Simulation summary

GGA-PBEsol gives Ni$_3$FeB$_4$ (space group Cm) a unit-cell parameter a of 5.770 Å, a lattice parameter b of 5.960 Å, a unit-cell edge length c of 3.901 Å, a density of 7.332 g/cm^3, a mean NN distance of 1.932 Å and a lattice angle β of the conventional cell of 111.7 deg.
bond-order (force field) predicts that Cd$_3$SeTe$_2$ (space group I$\bar{4}$m2) has an atomic volume of 31.7 A^3/atom.